| crystal | space group | system | functional | remark | surface energy [J/m2] | measured |
|---|---|---|---|---|---|---|
| AlBN2 | R3m | (11-20) surface, 7.2 Å film | PET-OMAD-S (machine-learned potential) | - | 1.4 | - |
| LaAu | Pm-3m | (110) surface, 10.5 Å film | PET-MAD-S 1.6 (machine-learned potential) | - | 0.8 | - |
| anatase-type ZrO₂ (1 1 0) | I4₁/amd | 7.1 Å film | PW91 | doubtful: it includes the strain energy of another functional's geometry | 1.5 | ZrO2 (amorphous): mean surface energy = 0.5 J/m² (surface in air, drop solution calorimetry) |
| TiGe₂O₆ (0 0 1) | C2 | 5.8 Å film | revPBE | doubtful: it includes the strain energy of another functional's geometry | 1.4 | - |
| Na₂BiSbO₄ (1 0 0) | C2 | 11.8 Å film | PBE | - | 0.4 | - |
| Cu | Fm-3m | (111) surface, 16.8 Å film | PBEsol | - | 2.0 | Cu (Fm-3m): mean surface energy = 1.65 J/m² (solid-vapour) |
| Ni3Sn4 | C2/m | (001) surface, 15.3 Å film | PBE | - | 0.9 | - |
| ScInAlN3 | P3m1 | (11-20) surface, 7.9 Å film | PW91 | doubtful: it includes the strain energy of another functional's geometry | 2.1 | - |
| rock-salt GaN | Fm-3m | (001) surface, 8.4 Å film | PBE | doubtful: it includes the strain energy of another functional's geometry | 0.8 | - |
| RhCuAl₄ intermetallic | I422 | (1 0 0) facet, 12.1 Å film | PET-OMAD-S (machine-learned potential) | - | 1.7 | - |
| Pb4C3Ge | P3m1 | (11-20) surface, 9.8 Å film | PET-MAD-S 1.6 (machine-learned potential) | - | 0.7 | - |
| ThCr2Si2-type BaPd₂As₂ (1 0 0) | I4/mmm | 9.0 Å film | PET-OMat-S (machine-learned potential) | - | 0.5 | - |
| Hf2ZrC3 | Immm | (001) surface, 9.8 Å film | PBEsol | - | 3.9 | - |
| ordered Mg₀.₅Zn₀.₅O (112̄0) | R3̄m | 6.1 Å film | SevenNet-0 (machine-learned potential) | - | 1.7 | - |
| ScTaFeCo | P4mm | (110) surface, 8.7 Å film | LDA | doubtful: it includes the strain energy of another functional's geometry | 2.2 | - |
| ordered MoAs₀.₅P₀.₅ (1 0 0) | Pmn2₁ | 5.0 Å film | r2SCAN | doubtful: it includes the strain energy of another functional's geometry | 1.7 | - |
| Co₂Pd intermetallic | Immm | (1 0 0) facet, 5.2 Å film | SevenNet-0 (machine-learned potential) | - | 2.3 | - |
| ordered Zr₀.₅Ti₀.₅Si (0 1 0) | Pmn2₁ | 13.5 Å film | PBEsol | doubtful: it includes the strain energy of another functional's geometry | 2.6 | - |
| Si₂CGe (1 0 0) | P4̄m2 | 12.2 Å film | PBE | doubtful: it includes the strain energy of another functional's geometry | 0.4 | - |
| orthorhombic SrH₂ (0 0 1) | - | 18.0 Å film | PBE | doubtful: it includes the strain energy of another functional's geometry | 0.5 | - |
| C49 ZrSi₂ (0 0 1) | - | 5.5 Å film | r2SCAN+rVV10 | doubtful: it includes the strain energy of another functional's geometry | 1.9 | - |
| CuP₂ (copper phosphide) | P2₁/c | (0 0 1) facet, 13.9 Å film | PBEsol | doubtful: it includes the strain energy of another functional's geometry | 1.3 | - |
| CoSn₂ intermetallic | I4/mcm | (1 0 1) facet, 10.2 Å film | PBE | doubtful: it includes the strain energy of another functional's geometry | 0.6 | - |
| wurtzite ZnS (101̄0) | P6₃mc | 13.1 Å film | PBEsol | - | 0.5 | - |